First-principles data

Q: What does r²SCAN+rVV10 give for C14H11F2N3S (space group P-1)?
A: The electron effective mass is 7.20 electron masses.

Q: What does r²SCAN give for ZnCa2PN (space group P21/m)?
A: The electron effective mass is 0.95 electron masses.

Task: estimate the r²SCAN+U result for VMgSi2O6 (space group C2/c).
Answer: electron effective mass 0.47 electron masses

Q: What does r²SCAN+rVV10 give for C13H14BrNO4 (space group C2)?
A: The electron effective mass is 49.00 electron masses.

Task: estimate the r²SCAN+rVV10 result for Ag2BaGeSe2S2 (space group Fmm2).
Answer: electron effective mass 0.20 electron masses

Q: What does r²SCAN+rVV10 give for C4H6AgN3 (space group I-42d)?
A: The electron effective mass is 3.80 electron masses.

Task: estimate the r²SCAN+rVV10 result for TaCsS3 (space group P63mc).
Answer: electron effective mass 1.60 electron masses

Task: estimate the r²SCAN+rVV10 result for Rb4HoTm3Se8 (space group R-3m).
Answer: electron effective mass 0.51 electron masses

Q: What does r²SCAN give for Sm2H4S (space group R-3m)?
A: The electron effective mass is 0.51 electron masses.

Task: estimate the r²SCAN+rVV10 result for C3HClS3 (space group P21/c).
Answer: electron effective mass 2.90 electron masses

Task: estimate the r²SCAN+rVV10 result for C15H9BrMnN3O3 (space group P-1).
Answer: electron effective mass 7.30 electron masses

Q: What does r²SCAN give for Rb3Fr2IO6 (space group C2/m)?
A: The electron effective mass is 0.39 electron masses.

Task: estimate the r²SCAN+rVV10 result for Ac2TbNa3S6 (space group C2/m).
Answer: electron effective mass 0.59 electron masses

Q: What does r²SCAN+rVV10 give for TaK2Br6 (space group P21/c)?
A: The electron effective mass is 3.50 electron masses.

Task: estimate the r²SCAN result for SrRuO3 (space group Cmcm).
Answer: electron effective mass 1.30 electron masses

Q: What does r²SCAN give for Nd3TbP4O16 (space group Cm)?
A: The electron effective mass is 2.80 electron masses.